Computed values

* Ce-doped polar orthorhombic HfO2 (Pca2₁) with Ce on 6.25% of cation sites, clamped to the polar phase's (001) plane at +1% biaxial strain, in its own lowest orientation, one quasi-random Hf30Ce2O64 cell: HSE06 on r²SCAN+rVV10 geometries (remark: not checked against measurements) calculated band gap (counting any defect levels) 3.98 eV
* boron phosphide stacked AbA Ba on MoSSe whose S, Mo and Se planes run from the bottom up, sites lettered from the bottom, anions in capitals, strained to a common lattice: LDA (remark: not checked against measurements) calculated band gap 0.84 eV
* vacancy-compensated Ce-doped rocksalt ZnO (Ce on 2.08% and vacancies on 2.08% of all cation sites), stress-free, one quasi-random Zn46CeO48 cell: LDA (remark: the same calculation in HSE06 missed its lab check) calculated band gap (counting any defect levels) 1.19 eV
* Y-doped antipolar orthorhombic Pbca HfO2 with 6.25% Y on the cation sites and 1.56% charge-compensating O vacancies on the O sites, clamped to the polar phase's (111) plane at 0% biaxial strain, in its own lowest orientation, one quasi-random Hf30Y2O63 cell: HSE06 on r²SCAN+rVV10 geometries (remark: not checked against measurements) calculated band gap (counting any defect levels) 5.51 eV
* polar orthorhombic (Pca21) Hf0.5Zr0.5O2 with Y on 12.5% of the cation sites and compensating vacancies on 3.12% of the O sites, clamped to the polar phase's (111) plane at 0% biaxial strain, in its own lowest orientation, one quasi-random Hf14Zr14Y4O62 cell: r²SCAN (remark: not checked against measurements) calculated band gap (counting any defect levels) 4.22 eV
* t-ZrO2:Al (P42/nmc) with 12.5% Al on the cation sublattice and 3.12% charge-compensating V_O on the O sublattice, clamped to the polar phase's (001) plane at +2% biaxial strain, in its own lowest orientation, one quasi-random Zr28Al4O62 cell: LDA (remark: not checked against measurements; the tetragonal cell is distorted, and is tetragonal only on average) calculated band gap (counting any defect levels) 3.75 eV
* Hf0.5Zr0.5O2:(Ba,Ta) in the polar Pca2₁ phase, on 3.12% and 6.25% of cation sites respectively, stress-free, one quasi-random Zr15Hf14Ta2BaO64 cell, uniform polarization reversal through the tetragonal structure: HSE06 on r²SCAN+rVV10 geometries calculated band gap (at the transition state) 5.42 eV
* antiparallel bilayer of H-WTe2 on ZrS2 in AbC AcA stacking, sites lettered from the bottom, anions in capitals, strained to a common lattice: rev-vdW-DF2 with spin-orbit coupling (remark: not checked against measurements; rough, as the gap is nearly or fully closed; a negative gap means that bands overlap) calculated band gap -0.24 eV
* HfO2:(Ca,Nb) in the polar Pca2₁ phase, on 6.25% and 12.5% of cation sites respectively, stress-free, one quasi-random Hf26Nb4Ca2O64 cell, uniform polarization reversal through the tetragonal structure: HSE06 on r²SCAN+rVV10 geometries (remark: the tetragonal structure is distorted) calculated band gap (at the transition state) 4.55 eV
* P21/c monoclinic Hf0.5Zr0.5O2 with cation-site Ta (12.5%) and anion-site N (6.25%), stress-free, one quasi-random Hf14Zr14Ta4O60N4 cell: HSE06 on r²SCAN+rVV10 geometries (remark: not checked against measurements) calculated band gap (counting any defect levels) 4.54 eV
* Sr,Ta co-doped antipolar orthorhombic Pbca Hf0.5Zr0.5O2 with 6.25% Sr and 12.5% Ta on the cation sites, stress-free, one quasi-random Hf13Zr13Ta4Sr2O64 cell: LDA (remark: not checked against measurements) calculated band gap (counting any defect levels) 3.06 eV
* beryllium- and silicon-codoped wurtzite AlN, with 4.17% and 4.17% of cation sites occupied, respectively, stress-free, one quasi-random Al44Be2Si2N48 cell, lowest unconstrained path found for polarization reversal in 48 formula units: HSE06 on r²SCAN+rVV10 geometries calculated band gap (at the transition state) 4.91 eV
* superlattice of alternating (110) layers of perovskite SrTiO3 and CaTiO3, 1 and 3 cation planes in turn, stress-free, space group Pcc2: GGA-PBEsol (remark: not checked against measurements) calculated band gap 2.36 eV
* polar o-HfO2 with 6.25% of the cations replaced by Er and 1.56% of the O sites left vacant as compensation, (001) film at +2% biaxial strain, one quasi-random Hf30Er2O63 cell: HSE06 on r²SCAN+rVV10 geometries (remark: not checked against measurements; 4f levels left out) calculated band gap (counting any defect levels) 4.94 eV
* GaN with dual cation substitution by Ca (16.7%) and Zr (16.7%) in the layered-hexagonal (h-BN-type) phase, layers held planar, clamped to the wurtzite phase's (0001) plane at -2% biaxial strain, one quasi-random Ga32Ca8Zr8N48 cell: LDA (remark: the same calculation in HSE06 missed its lab check) calculated band gap (counting any defect levels) 1.69 eV
* N-doped antipolar Pbca Hf0.5Zr0.5O2 (3.12% of anion sites) with charge-compensating vacancies on 1.56% of the O sites, clamped to the polar phase's (111) plane at +2% biaxial strain, in its own lowest orientation, one quasi-random Hf16Zr16O61N2 cell: r²SCAN (remark: not checked against measurements) calculated band gap (counting any defect levels) 3.72 eV